PBE+D3 predicts that 4H-SiC (remark: doubtful: it includes the strain energy of another functional's geometry) has a ΔE relative to R3m of -0.68 meV per atom.